formula, case, theory, remark, result
amorphous SiO2 with 4.1 × 10¹⁴ OH groups/cm², "reaction O-H* + O-Si(OH)3* → (O)2Si(OH)2* + H2O (condensation; following O-H* + SiCl4 → O-SiCl3* + HCl and then O-SiCl3* + H2O → O-SiCl2(OH)* + HCl and then O-SiCl2(OH)* + H2O → O-SiCl(OH)2* + HCl and then O-SiCl(OH)2* + H2O → O-Si(OH)3* + HCl; the grafted Si is bonded to one O of the surface), 1.45 nm² cell", HSE06-D3(BJ)//r2SCAN+rVV10 with a ωB97M-V cluster correction, not checked against measurements; one patch of a glass that a learned potential made, activation barrier (largest rise from a minimum to a saddle) 1.17 eV; reverse barrier (largest rise from a minimum to a saddle) 0.94 eV
otherwise hydrogen-terminated Si(001)-2×1 surface, "reaction Sb(CH3)3(g) → Sb(CH3)2* + CH3* (dissociative adsorption) at the two atoms of one dimer (bare Si and bare Si), 2.36 nm² cell", r2SCAN+rVV10, this method missed its lab check on barriers, activation barrier (from the adsorbed state) 1.45 eV; transition-state energy (relative to the separated reactants) -0.01 eV; reverse barrier 3.04 eV